First-principles data

Q: What does PBEsol give for the band of the O-H stretch of weakly hydrogen-bonded OH bonded to Si (one mode per cell) at the reacting site after the step O-H* + Mo(NMe2)4 → O-Mo(NMe2)3* + HNMe2 on α-cristobalite SiO<sub>2</sub>(101) surface with 4.9 single silanol groups per nm² (cell covering 1.6 square nanometres) (remark: the product may have lower forms)?
A: The average length of the stretching bonds is 0.981 Å.

Task: estimate the rev-vdW-DF2 result for the band of the antisymmetric N-H stretch of NH2 bonded to Si (one mode per cell) at the reacting site after the step N-H* + HfCl4 → N-HfCl3* + HCl on β-Si<sub>3</sub>N<sub>4</sub>(0001) functionalized with NH<sub>2</sub> at 6.0/nm² and NH at 6.0/nm² (cell covering 1.5 square nanometres) (remark: the product may have lower forms).
Answer: average length of the stretching bonds 1.018 Å

Task: estimate the HSE06-D3(BJ) result for the band of the antisymmetric Mo-F stretch of F bonded to Mo (one mode per cell) at the reacting site after the step MoF6 → MoF5* + F* on bare α-Al2O3(0001) (1.4 nm² cell) (remark: the product may have lower forms).
Answer: average length of the stretching bonds 1.840 Å